[MGGAC] Be2HgZnSe4 (space group P3m1, #156): hole mass (harmonic mean over directions) = 0.502 m_e
[r²SCAN] K4CdAs2 (space group R-3m, #166), pressure: 4 GPa (remark: doubtful): hole mass (harmonic mean over directions) = 2.135 m_e